Calculated properties

formula  space group  case  functional  remark  result
amorphous Sc2O3  -  one Ar atom, at one cell's lowest site, centred 0.81 Å from the nearest atom of the undisturbed glass, closest contact Ar to O 2.64 Å, at rest  r2SCAN+rVV10  a learned potential made the glass; bonds of the glass change  Bader charge of Ar -0.04 e; largest displacement of an atom of the glass 1.83 Å; strain energy of the glass 1.10 eV; strain energy that stays once the gas is removed 0.20 eV
diamond cubic Si  Fd-3m, cubic  (Bi_Si + Bi_Si) complex, total spin moment of 1 μB in the +1 charge state and 0 μB in the 0 charge state  DD-r2SCAN  one charge is never the lowest (negative U); it has rearranged away from the named sites; the pair isn't bound at some charges  transition level above valence band (+1/0) 0.83 eV; transition level below conduction band (+1/0) 0.32 eV
H-covered Si0.5Ge0.5(100) surface (2×1, 1 H on each dimer atom)  -  etch step (*Ge)(*Si)Si(OH)2 + H2O(g) + H2O(g) → (*Si)Si(OH)3 + *GeH + H2O(g) (H2O breaking the Si-Ge back bond, with a second H2O as the proton's relay; once the site has reacted with 1 H2O), at the Si initially bonded to O at 1.64 and 1.65 Å, Si at 2.36 Å and Ge at 2.40 Å, breaking its 2.40 Å bond, 1.22 nm² cell  r2SCAN+rVV10  its k-points omit Γ, so the gap may be too wide; one random arrangement of the alloy  highest occupied level of the slab (before the step, relative to vacuum) -4.97 eV; lowest unoccupied level of the slab (before the step, relative to vacuum) -3.26 eV; highest occupied level of the slab (after the step, with any gaseous product gone, relative to vacuum) -5.16 eV
wurtzite Al0.86B0.14N(0001) capacitor with short-circuited W(111) electrodes  -  8 cation planes thick, ordered alloy with zigzag chains of the rarer cation, bcc W strained to fit the film, abrupt single-domain model, at the interface that the polarization points toward  r2SCAN+rVV10  not checked against measurements; the film reconstructed here  distance from the film's outermost cations to the electrode's first plane 2.03 Å; buckling of the electrode's first plane 0.23 Å; Bader charge of the nearer half of the electrode -3.80 e/nm²; mean Bader charge of the film's outermost N -2.34 e; greatest height of the film's N beyond its outermost cations -0.06 Å
product complex of the gas-phase protolysis RuCp2 + CH3SH → Ru(CH3S)Cp + CpH  -  spin-zero state  PW6B95-D3(BJ)//ωB97X-D3(BJ)  not checked against measurements  enthalpy at 298 K relative to the separated reactants 79.3 kJ/mol
a single Mg adatom at an A step (with a square microfacet) of Ti(0001)  -  -  transition-state theory on r2SCAN+rVV10 with PBEsol's prefactor  this method missed its lab check on barriers  rate per path of hopping on the terrace (25 °C) 1.2e+08 s⁻¹; rate per path of hopping on the terrace (100 °C) 9.4e+08 s⁻¹; rate per path of hopping on the terrace (250 °C) 9.8e+09 s⁻¹; rate per path of hopping on the terrace (400 °C) 3.6e+10 s⁻¹
additional Br atom in a-TaN  -  in one cell, at the highest saddle of the easiest endless path, with nearby atoms Ta 2.44, Ta 2.52, Ta 2.57, N 2.63, N 2.63, N 2.67, N 2.73, N 2.74, Ta 2.93, Ta 3.04 Å away, without zero-point energy  PBEsol on rescaled r2SCAN geometries  not checked against measurements; a site's energy may be too low, if the glass itself settled; a most stable site has a host atom moved to another place, and a lower one may have been missed; for H in metallic glasses such barriers are mostly above the measured ones; a learned potential made the glass  activation energy of diffusion 5.44 eV
CH3OH* → CH3O* + H* on Ru(10-15) precovered with 5.9 C2H5/nm²  -  A = 1.35 nm²  r2SCAN+rVV10//rev-vdW-DF2  the same calculation in rev-vdW-DF2 missed its lab check on clean surfaces' barriers; the layer has a lower arrangement that the search missed; the search may have missed a lower arrangement of the layer  activation barrier from the adsorbed reactant 0.68 eV; energy of the transition state less that on the clean surface, both relative to the gas 0.71 eV
AlInTe3 monolayer, α-In2Se3 structure, tellurium-aluminum-tellurium-indium-tellurium from the bottom  -  polar form: fourfold metal down, structure: reversed, fourfold metal up, lattice of the polar form  DFT (LDA)  not checked against measurements  electrostatic potential step (vacuum above minus below) 1.101 V
gaseous MoCl(CO)2  -  name: dicarbonylchloromolybdenum  G0W0@ωB97X-D3(BJ)//ωB97X-D3(BJ)  not checked against measurements; a ground state's spin is unsure  binding energy of occupied level 1 (counted from the highest, with levels of like energy grouped) 8.3 eV; binding energy of occupied level 2 (counted from the highest, with levels of like energy grouped) 9.0 eV; binding energy of occupied level 3 (counted from the highest, with levels of like energy grouped) 9.3 eV; binding energy of occupied level 4 (counted from the highest, with levels of like energy grouped) 9.6 eV; binding energy of occupied level 5 (counted from the highest, with levels of like energy grouped) 11.4 eV; binding energy of occupied level 6 (counted from the highest, with levels of like energy grouped) 11.9 eV
GaN(0001), with H on three in four of the top Ga atoms  -  recoil ejection of N from the surface, 11.93 eV N recoil perpendicular to and away from the surface, site 2.31 Å below the outermost atom, 4 N–Ga surface bonds, cell area 1.05 nm², 0 K, one run  r2SCAN molecular dynamics  -  rise of the N (at 4.29 fs) 0.54 Å; rise of the N (at 8.95 fs) 1.07 Å; rise of the N (at 13.29 fs) 1.51 Å; rise of the N (at 20.12 fs) 2.07 Å; rise of the N (at 27.63 fs) 2.55 Å; rise of the N (at 37.94 fs) 3.03 Å
bare β-Si3N4(0001)  -  O atom (in CHO; bonded to C, and to Si of the surface) of reacted HCOOH (split into OH (on Si) and CHO (on N and Si)), coverage 0.67 per nm²  HSE06 ΔSCF on r2SCAN+rVV10 geometries  not checked against measurements; the surface is metastable, as it has a lower form; other products may be lower; less sure, as electrons probably drifted into a level that the hole pulls down  core-level O 1s binding-energy shift (relative to O bonded to C in gaseous HCOOH) 0.20 eV